First-principles data

a-InGaZnO$_{4}$ (low density, 5.24 g/cc), Zn atom (with a share of the trapped electrons; neighbours O at 1.93 and 1.96 Å; nearest metal In at 2.60 Å; 1.67 Å from the defect) at an O vacancy (charge 0; the missing O was bonded to 1 In, 1 Ga and 1 Zn; nearest metals Zn at 1.7 Å, In at 1.7 Å, Ga at 2.8 Å, In at 3.1 Å and Ga at 3.3 Å) by HSE06 ΔSCF on r²SCAN geometries (remark: not checked against measurements; a learned potential made the glass) -> E$_{B}$(Zn 2p) − ⟨E$_{B}$(Zn 2p, defect-free film)⟩ 0.18 eV